Calculated properties

| compound | space group | case | functional | remark | result |
|---|---|---|---|---|---|
| Si(100)-(2×1):H with one H bonded to each Si of every dimer | - | band of the bend of SiH bonded to three Si (10 modes per cell) at the reacting site before the step Si-H* + MoCl5 → Si-MoCl4* + HCl, cell area 1.2 nm² | r²SCAN+rVV10 | - | harmonic vibrational frequency (intensity-weighted average) 621 cm⁻¹; harmonic vibrational frequency upon H-to-D isotopic substitution 459 cm⁻¹ |
| α-quartz SiO2 | P3221 | S on O's site next to interstitial H, charge +1, C1 symmetry, local vibrational mode: the highest of 2, mainly a stretch of S-H | RPBE at r²SCAN's lattice | rough, as the stretch pulls hard on its neighbours | harmonic wavenumber 2370 cm⁻¹ |
| β-Si3N4(0001) with 6.0 NH2 and 6.0 NH per nm² | - | band of the symmetric C-H stretch of CH3 bonded to Si (2 modes per cell) at the reacting site after the step N-H* + SiMe2(NMe2)2 → N-SiMe2(NMe2)* + HNMe2, 1.5 nm² cell | rev-vdW-DF2 | such values missed their lab check in r2SCAN+rVV10; the product may have lower forms | harmonic vibrational frequency (intensity-weighted average) 2925 cm⁻¹ |
| monoclinic HfO2 | P21/c, no. 14 | oxygen self-interstitial (O_{i}), charge 0, at a 3-fold site of O, C1 symmetry, local vibrational mode: the only one, mainly a stretch of O-O | PBEsol at r²SCAN's lattice | its lab check passed, but had no case like this | harmonic wavenumber 915 cm⁻¹ |
| Ge(100)-(2×1):H with one H bonded to each Ge of every dimer | - | band of the bend of GeH bonded to three Ge (2 modes per cell) at the reacting site before the step Ge-H* + SiMe3(NMe2) → Ge-NMe2* + SiHMe3, cell area 1.3 nm² | rev-vdW-DF2 | - | harmonic vibrational frequency (intensity-weighted average) 516 cm⁻¹ |